DFT results

crystal	space group	case	method	remark	mean electron mass [m_e]	experiment
MgZn2Se3	P3m1	keeping the MgZn2S3 lattice	PBEsol	-	0.14	-
Y2ReO5	P4/n	-	r2SCAN+D3(BJ)	-	0.99	-
ZrSi5C4Ge2	R3	-	PBEsol	-	0.63	-
K2CdSe2O6	R-3m	-	revTPSS	-	0.65	-
ordered Sr0.5Ca0.5SnO3	Fm-3m	-	rSCAN	-	0.24	-
ordered Sc0.5In0.5N	Pmm2	+1.5% (001) biaxial strain, out-of-plane dimension fixed	SCAN	-	0.20	-
GeS (germanium(II) sulfide)	-	sheet, biaxial in-plane strain ε = -1.2%	PBE	doubtful: it relaxed to a cell whose proportions differ from the given one's by over 8%	0.26	-
Rb2GeSe3	C2/m	uniaxial strain ε = -2.4% along [001]	PBE	-	1.02	-
La2PbSnO6	R-3	-	PBEsol	-	1.05	-
CdZn2Te3	P3m1	uniaxial strain ε = -1% along [1-100]	LDA	-	0.07	-
Ba2ZrSnO6	P4/mmm	-1.5% uniaxial strain along [001]	LDA	-	0.32	-
In5ScN6	P31m	on the lattice of In5AlN6	SCAN	-	0.16	-
InCu7O4	C2/m	-	PBE	-	0.22	-
ordered NiZr0.5Ti0.5O3	R3	-	LDA	-	2.48	-
titania(B)	C2/m	uniaxial strain ε = +2.4% along [010]	GFN1-xTB (tight binding)	doubtful	2.61	unstrained TiO2 (anatase, I41/amd): electron mass 1 m_e (smallest effective mass, slightly oxygen-deficient)
BaCaLuAsO6	P42/mmc	+2% isotropic strain within the (001) plane	PBE	-	0.37	-
ordered Hg0.2Zn0.8S	I-4m2	-	PBE	-	0.14	-
ordered Ga0.5Al1.5O3	R3	ε = +2% along [11-20], all other strain components zero	PBEsol	-	0.36	-
GaB5N4P2	Amm2	-	PBE+D3(BJ)	-	0.26	-
BaSrHfSnO6	Pmmm	uniaxial strain ε = +0.8% along [010]	LDA	-	0.35	-
ordered In0.2Al0.8As0.6Sb0.4	R3m	keeping the GaAl4As3Sb2 lattice	PBEsol	-	0.10	-
Na2TaNbO6	P4/mmm	-4.5% uniaxial strain along [100]	revTPSS	doubtful	0.36	-
h-BN	P63/mmc	+1% biaxial strain in the (0001) plane	r²SCAN	-	0.54	-
AlSi2NbO8	I-4m2	-	PBE	-	1.54	-